According to DD-RSH-CAM, the Ti_i defect in baddeleyite-type HfO2 has a 0–0 transition energy for hole capture starting from charge state +2 of 3.96 eV, a Franck-Condon shift dFC for capture of a hole by a center of charge +2 of 1.02 eV, a mean phonon energy of the q → q + 1 hole-capture transition with q = +2 of 63 meV, a Huang–Rhys factor S (lower bound, hole capture, q = +2) of 16.2, a classical NMP hole-capture barrier (initial charge state +2) of 2.13 eV and a vertical emission energy for radiative hole capture by the +2 state of 2.94 eV.

According to DFT (r2SCAN), vacancy-mediated In diffusion on the C sublattice in C (Fd-3m, No. 227) (diamond-cubic, 1+ charge state) (remark: At the highest saddle the closed shell isn't the lowest electronic state) has a ΔEm for 3D migration of 11.16 eV.

According to DFT (r2SCAN), the Sr–Ti exchange defect in Sr2Ti7O16 (R-3, No. 148) (charge: 0) has a formation energy of a close antisite pair of 2.76 eV.

At the r2SCAN+rVV10 with HSE06 band edges level, the Mg_Y defect in YSbSe3 (P2_1/m, No. 11) shows an E(0/-) - E_VBM of 0.04 eV and an E_CBM - E(0/-) of 1.30 eV.

According to DFT (r2SCAN), the (101) surface of CsV2OS2 (P4/mmm, No. 123) (terminated by half a layer of VO over S) has a mean in-plane tensile surface stress of 1.1 N/m.

According to DFT (r2SCAN), Cu in dilute solid solution in cubic TiAl3 (remark: it replaces Al) has a solution energy referenced to the solute chemical potential at saturation of -0.22 eV and a volume change ΔV of -4.7 Å³ per solute atom.

At the r2SCAN with HSE06 band edges level, the Vac_V defect in BaV8O21 (P-1, No. 2) (2i position, fractional coordinates 0.46, 0.18, 0.08) (remark: further charges may be stable) shows an E(+/-) - E_VBM of 0.78 eV and an E_CBM - E(+/-) of 1.64 eV.

At the r2SCAN with HSE06 band edges level, the F_O defect in Ag2SO3 (P2_1/c, No. 14) (4e position (0.35, 0.22, 0.78), grown under conditions most conducive to this defect) shows a defect formation enthalpy with the Fermi energy at midgap of 1.20 eV.

According to r2SCAN with HSE06 band edges, the K_Ba defect in BaLa2Sc2O7 (P4_2/mnm, No. 136) (remark: further charges may be stable) has an E(0/-) - E_VBM of 0.75 eV and an E_CBM - E(0/-) of 4.58 eV.

According to r2SCAN with HSE06 band edges, the V_O defect in Ga7AlO12 (P-1, No. 2) (2i position, fractional coordinates 0.45, 0.22, 0.44) (remark: further charges may be stable) has a luminescence band width at 300 K for capture of a hole by the defect with charge 0 of 0.69 eV.

At the DD-RSH-CAM level, interstitial H in tetragonal PbTiO3 (P4mm) shows a 0–0 transition energy for hole capture starting from charge state 0 of 2.78 eV, a Franck-Condon shift dFC for capture of a hole by a center of charge 0 of 1.12 eV, a mean phonon energy of the q → q + 1 hole-capture transition with q = 0 of 80 meV, a Huang–Rhys factor S (lower bound, hole capture, q = 0) of 14.0, a classical NMP hole-capture barrier (initial charge state 0) of 0.61 eV and a vertical emission energy for radiative hole capture by the 0 state of 1.66 eV.

According to DFT (r2SCAN), the (101) surface of FeGa5 (I4/mcm, No. 140) (terminated by 3 Ga over Ga) has a work function φ of 4.24 eV.

At the DFT (r2SCAN) level, the (201) surface of Ag2CrO2(PO4) (C2/m, No. 12) (terminated by Ag2O over 3 O) shows a displacement of surface oxygen atoms away from the middle of the slab of 0.00 angstrom and a displacement of surface silver atoms away from the middle of the slab of -0.30 angstrom.

According to hybrid DFT (HSE06), the H_i defect in BaB2Se4 (Cc, No. 9) has an E(+/-) - E_VBM of 1.07 eV and an E_CBM - E(+/-) of 1.86 eV.

According to hybrid DFT (HSE06), the (010) surface of MgZn3S4 (Pm, No. 6) (terminated by Zn2S2 over MgZnS2, from the bulk band edges) has an E_vac − E_CBM of 3.45 eV.

According to r2SCAN with HSE06 band edges, Pr on Cu's site in CuMgVO4 (Cmcm) (remark: further charges may be stable; 4f levels left out) has an E(2+/+) - E_VBM of 1.24 eV, an E_CBM - E(2+/+) of 1.40 eV, an E(+/0) - E_VBM of 1.83 eV and an E_CBM - E(+/0) of 0.81 eV.